Calculated properties

optB86b-vdW on r²SCAN geometries predicts that Mg on Ti's site in TiC [Fm-3m] (remark: not checked against measurements) has a Mg impurity formation energy, referenced to bulk Mg and bulk Ti of 4.60 eV.